Computed values

Formula  Symmetry  Functional  Average distance d_avg from Ba to the 4 nearest atoms [Å]  Average distance d_avg from Sr to the 4 nearest atoms [Å]
BaSr3S2H4  Cm  r²SCAN  2.697  2.592